Simulation summary

- hexagonal WSSe in P-6m2, no. 187, W_S^× defect, 24-atom cell, chemical potentials of the pure elements: PBE (remark: doubtful: it includes the strain energy of another functional's geometry) formation energy 6.40 eV
- rhombohedral HfTaC2 in R-3m, no. 166, H_i^× defect, calculated in a cell of 28 atoms: PBE density of states within about 0.4 eV of the Fermi level 0.255 states/eV per atom
- orthorhombic ZrTa2C3 in Immm, no. 71: r2SCAN density of states within about 0.2 eV of the Fermi level 0.277 states/eV per atom
- magnesium oxide, (0001) film, thickness ~11 Å, Zn replacing the outermost Mg atoms: HSE06@PBE computed band gap 3.63 eV
- tetragonal ScAlN2 in P4/mmm, no. 123: r2SCAN volume 10.1 Å³/atom
- Na3Cl2Br in P-6m2: MACE-MPA-0 (machine-learned potential) elastic constant C44 2.85 GPa, Poisson's ratio (Hill average) 0.331, longitudinal speed of sound in a polycrystal 3.552 km/s, transverse speed of sound in a polycrystal 1.784 km/s, elastic Debye temperature 203.5 K
- orthorhombic W2MoSi6 (001) in Fmmm, no. 69, t_film = 20.4 Å: PBE (remark: doubtful: it includes the strain energy of another functional's geometry) surface energy 2.27 J/m2
- trigonal Zr4Al2CO in P-3m1, no. 164, V_O^× defect, 32-atom cell, chemical potentials of the pure elements: PBEsol formation energy 5.29 eV